Calculations on P at an interstitial site in purple gold [No. 225] (ground-state site, P displaces host Au from its site, 8-fold Al coordination, ejected Au off the lattice, P supplied by PH$_3$, H$_2$ released) with RPBE on rescaled r²SCAN geometries (remark: not checked against measurements; the lowest interstitial has a host atom off its site, which may take a high barrier to reach; in the undisturbed crystal it would dissolve less, bind to vacancies more strongly and perhaps move faster) yield a solution energy (without zero-point energy) of 1.99 eV and a solution energy (with zero-point energy from r2SCAN) of 1.80 eV.